DFT results

Zr3InN (space group No. 63), neutral missing Zr atom (15-fold site), 30 atoms per supercell / r²SCAN / maximum host-atom displacement 0.116 angstrom
YPd4P2 (space group P42/mnm), neutral Y interstitial, 28-atom cell / r²SCAN / maximum host-atom displacement 1.382 angstrom
Ti2Si (space group No. 157), neutral H interstitial, 27 atoms per supercell / r²SCAN / maximum host-atom displacement 0.075 angstrom
NaCuMnSe2 (space group Cm), neutral Se interstitial, 30-atom cell / GGA-PBEsol / maximum host-atom displacement 0.307 angstrom
LaCuGa (space group No. 157), neutral H interstitial, 27 atoms per supercell / r²SCAN / maximum host-atom displacement 0.123 angstrom
SnGe4O9 (space group No. 5), neutral Ge self-interstitial, 28 atoms per supercell / r²SCAN / maximum host-atom displacement 1.479 angstrom
MgCdHgTe3 (space group No. 115), neutral Hg self-interstitial, 24 atoms per supercell / r²SCAN / maximum host-atom displacement 1.929 angstrom
LaNiGe (space group No. 129), neutral La self-interstitial, 24 atoms per supercell / r²SCAN / maximum host-atom displacement 0.322 angstrom